Ta2CO in #156 by MACE-MPA-0 (machine-learned potential) → elastic constant C44 29.71 GPa, Poisson's ratio (Hill average) 0.424, longitudinal speed of sound in a polycrystal 4.504 km/s, transverse speed of sound in a polycrystal 1.637 km/s, elastic Debye temperature 233.2 K
CoRuSrAs2 in #119 by MACE-MPA-0 (machine-learned potential) → elastic constant C44 25.69 GPa, Poisson's ratio (Hill average) 0.313, longitudinal speed of sound in a polycrystal 4.243 km/s, transverse speed of sound in a polycrystal 2.215 km/s, elastic Debye temperature 274.7 K